Computed values

Q: What does DFT (PBEsol) give for the ZnAgAuPt(110) surface in P4mm (t_film = 4.1 Å)?
A: The WF is 4.9 eV.